## rhombohedral ordered In<sub>0.5</sub>Al<sub>0.5</sub>P<sub>0.75</sub>As<sub>0.25</sub> [#160]
rMS-RPBEl results
computed largest gap near E<sub>F</sub>: 1.155 eV
computed energy separation between the highest filled and lowest empty states: 1.155 eV

## Ti4Al3 [Cmmm], Zn substituting for Al, 1 in 12
vdW-DF-C09 results
remark: doubtful: it includes the strain energy of another functional's geometry
substitutional energy: 0.11 eV